DFT results

compound	functional	remark	Eb for penetration through the sheet, from the most stable site [eV]
lone rhenium (Re) atom on free-standing monolayer hexagonal BN with a single B vacancy whose 3 surrounding atoms are O-substituted	HSE06+rVV10 on r2SCAN+rVV10 geometries	not checked against measurements; the top is a crossing of two electronic states; assumes that the spin changes freely	1.96
one Al atom on free-standing monolayer 1H-MoS2 with a 21.8° tilt boundary of pentagons and heptagons, with S-S bonds	RPBE on r2SCAN+rVV10 geometries	not checked against measurements; the highest hop lies on one face, not in the crossing; leaving the opening costs more	1.44
single Ga atom on S-deficient freestanding monolayer 1T-SnS2, one S atom removed from the top surface	r2SCAN+rVV10	not checked against measurements	1.72
one Mo atom on free-standing monolayer 1H-TaS2 with one S vacancy in the upper face	RPBE on rev-vdW-DF2 geometries	not checked against measurements	2.29
Fe/GaSe monolayer with one upper-face Se monovacancy (one Fe atom, no substrate)	HSE06+rVV10 on r2SCAN+rVV10 geometries	not checked against measurements; leaving the opening costs more	2.40
one Bi atom on free-standing monolayer 1H-MoTe2 with one Mo vacancy	rev-vdW-DF2 on r2SCAN+rVV10 geometries	not checked against measurements; leaving the opening costs more	2.20
single V atom on S-deficient freestanding monolayer 1T-SnS2, one S atom removed from the top surface	r2SCAN+rVV10	not checked against measurements; assumes that the spin changes freely	2.71
one Sc atom on free-standing pristine monolayer GaS	RPBE on r2SCAN+rVV10 geometries	not checked against measurements; the highest hop lies on one face, not in the crossing; a lower state that displaces an atom of the sheet isn't counted	1.59
Al adatom on free-standing 1L 1H-TaS2 with one V_Ta point defect	r2SCAN+rVV10 on rev-vdW-DF2 geometries	not checked against measurements; leaving the opening costs more; noisy, as this method makes the sheet falsely magnetic	0.00
one Zr atom on free-standing graphene with a divacancy whose 4 rim atoms are alternately substituted by N and O	RPBE on r2SCAN+rVV10 geometries	not checked against measurements; assumes that the spin changes freely; leaving the opening costs more	3.18
one Fe atom on free-standing pristine monolayer GaS	RPBE on r2SCAN+rVV10 geometries	not checked against measurements	2.01
Cu single atom on pristine GaSe monolayer, free-standing	RPBE on r2SCAN+rVV10 geometries	not checked against measurements	0.84
one Mo atom on free-standing pristine monolayer 1H-MoS2	r2SCAN+rVV10	not checked against measurements; the saddle is unconfirmed; assumes that the spin changes freely; a lower state that displaces an atom of the sheet isn't counted	2.57
Pd adatom on free-standing 1L 1H-MoTe2 with one V_Mo point defect	r2SCAN+rVV10	not checked against measurements; leaving the opening costs more	2.74
Au single atom on pristine GaSe monolayer, free-standing	HSE06+rVV10 on r2SCAN+rVV10 geometries	not checked against measurements; may not be converged	1.49
V single atom on pristine GaS monolayer, free-standing	r2SCAN+rVV10	not checked against measurements; assumes that the spin changes freely	1.55
single Mo adatom on free-standing pristine monolayer 1H-WSe2 under 4% biaxial tensile strain	rev-vdW-DF2 on r2SCAN+rVV10 geometries	not checked against measurements; may not be converged; assumes that the spin changes freely	2.70
Zn adatom on a free-standing 1H-WSe2 monolayer containing a single top-layer Se vacancy	HSE06+rVV10 on r2SCAN+rVV10 geometries	not checked against measurements	4.33
Ga adatom on free-standing 1L 1H-TaS2 with one V_Ta point defect	rev-vdW-DF2	not checked against measurements	2.15
one Cr atom on free-standing pristine monolayer 1T-PtS2	rev-vdW-DF2 on r2SCAN+rVV10 geometries	not checked against measurements; assumes that the spin changes freely	2.19
one Bi atom on free-standing monolayer 1H-WS2 with one W vacancy	rev-vdW-DF2 on r2SCAN+rVV10 geometries	not checked against measurements; leaving the opening costs more	2.05
Li adatom on a free-standing h-BN monolayer with a 21.8° 5-7 grain boundary with N-N bonds	rev-vdW-DF2 on r2SCAN+rVV10 geometries	not checked against measurements	2.23
Ta (single atom) / free-standing pristine 1L 1H-WS2	HSE06+rVV10 on r2SCAN+rVV10 geometries	not checked against measurements; assumes that the spin changes freely; a lower state that displaces an atom of the sheet isn't counted	2.29
one tantalum atom on free-standing monolayer 1H-WSe2 with oxygen in place of one selenium of the upper face	HSE06+rVV10 on r2SCAN+rVV10 geometries	not checked against measurements; the highest hop lies on one face, not in the crossing; assumes that the spin changes freely; a lower state that displaces an atom of the sheet isn't counted	2.66